K₁₃Fe₄O₁₇ (P1̄) by r²SCAN → crystallographic density Dx 2.80 g/cm^3, energy relative to competing phases 27 meV/atom, atomization energy per atom 3.86 eV per atom
YHgBr3 (P-3) by r²SCAN+rVV10 → crystallographic density Dx 5.14 g/cm^3, energy relative to competing phases 53 meV/atom, atomization energy per atom 3.56 eV per atom
Co6Ga2Se7S2 (F222) by r²SCAN → crystallographic density Dx 5.06 g/cm^3, atomization energy per atom 3.83 eV per atom
Mn2AlReO6 (P21/c) by r²SCAN → crystallographic density Dx 7.00 g/cm^3, atomization energy per atom 5.59 eV per atom
Mn3SbTe2 (Cmcm) by r²SCAN → ΔHf -0.38 eV per atom
Sc₃Zr₂Pt₃ (P6₃/mcm) by r²SCAN (remark: the magnetic order is undecided) → net magnetization 0.00 μB/atom
WRe₃C (P6̄m2) by r²SCAN → ΔHf 0.02 eV per atom
HfTa2Ru2B2 (Cmmm) by r²SCAN → crystallographic density Dx 13.75 g/cm^3, atomization energy per atom 7.50 eV per atom, N(EF) 0.481 per eV per atom
YAgSi (P-62m) by r²SCAN → crystallographic density Dx 6.22 g/cm^3, energy relative to competing phases -41 meV/atom, atomization energy per atom 4.53 eV per atom, N(EF) 0.13 per eV per atom
TiSiSe₃ (R3̄), double counting: following, kelvin: 600 by PBEsol+DMFT at 600 K → magnetic-ion PDOS normalized to the total DOS at the poorer DMFT gap edge (0 when the gap is absent or determined by a wide band) 0.0 %
rhenium trioxide (Pmmm) by r²SCAN → ΔHf -1.73 eV per atom [lab value: ReO3 (Pm-3m): formation enthalpy = -147 kcal/mol (298 K)]
LaZnSbO (P4/nmm) by r²SCAN → volume per atom 21.5 Å³/atom